DFT results

## Sn₆TiO₈ (space group F4̄3m, No. 216)
r2SCAN with the gap of HSE06, with independent particles results
imaginary part of the film's refractive index at 248 nm: 1.02
n (film, λ = 248 nm): 2.53

## SnMg₂Te₄ (space group I4̄, No. 82)
r2SCAN+rVV10 with the gap of HSE06, with independent particles results
imaginary part of the film's refractive index at 248 nm: 1.78
n (film, λ = 248 nm): 2.83

## LaNi2B2C (space group I4/mmm)
r2SCAN, with independent particles results
imaginary part of the film's refractive index at 248 nm: 1.49
n (film, λ = 248 nm): 2.00

## Cd₂AgTe₂I (space group Cmc2₁, No. 36)
r2SCAN with the gap of HSE06, with independent particles results
imaginary part of the film's refractive index at 248 nm: 1.54
n (film, λ = 248 nm): 2.31

## AlInP₂ (space group I4̄2d, No. 122)
r2SCAN+rVV10 with the gap of HSE06, with independent particles results
imaginary part of the film's refractive index at 248 nm: 2.83
n (film, λ = 248 nm): 3.81

## InAgTe₂ (space group I4̄2d, No. 122)
r2SCAN+rVV10 with the gap of HSE06, with independent particles results
imaginary part of the film's refractive index at 248 nm: 2.06
n (film, λ = 248 nm): 2.75

## VTi₂O₆ (space group P4₂/mnm, No. 136)
r2SCAN+rVV10 with the gap of HSE06, with independent particles results
imaginary part of the film's refractive index at 248 nm: 1.03
n (film, λ = 248 nm): 3.36

## K2ZnTe2 (space group Ibam)
r2SCAN+rVV10 with the gap of HSE06, with independent particles results
imaginary part of the film's refractive index at 248 nm: 1.40
n (film, λ = 248 nm): 3.15

## Rb2NaIn3Te6 (space group Ibam)
r2SCAN+rVV10 with the gap of HSE06, with independent particles results
imaginary part of the film's refractive index at 248 nm: 1.59
n (film, λ = 248 nm): 2.81

## KPbInMoO6 (space group R3)
r2SCAN with the gap of HSE06, with independent particles results
imaginary part of the film's refractive index at 248 nm: 1.66
n (film, λ = 248 nm): 2.28

## Nb₂Bi₃LaPbO₁₁Te (space group P2₁/m, No. 11)
r2SCAN, with independent particles results
imaginary part of the film's refractive index at 248 nm: 1.44
n (film, λ = 248 nm): 2.57

## Sc₂C (space group P3̄m1, No. 164)
r2SCAN, with independent particles results
imaginary part of the film's refractive index at 248 nm: 1.84
n (film, λ = 248 nm): 1.78

## La2RuN3 (space group C2/c)
r2SCAN+rVV10, with independent particles results
imaginary part of the film's refractive index at 248 nm: 1.52
n (film, λ = 248 nm): 2.26

## NaY3Se4 (space group R-3m)
r2SCAN, with independent particles results
imaginary part of the film's refractive index at 248 nm: 1.29
n (film, λ = 248 nm): 2.65

## W₂VB₃ (space group Cmcm, No. 63)
r2SCAN+D4, with independent particles results
imaginary part of the film's refractive index at 248 nm: 2.40
n (film, λ = 248 nm): 2.78

## Ga₂SrBa₄Li₂P₄H₂S₂ (space group Pm, No. 6)
r2SCAN with the gap of HSE06, with independent particles results
imaginary part of the film's refractive index at 248 nm: 1.57
n (film, λ = 248 nm): 2.55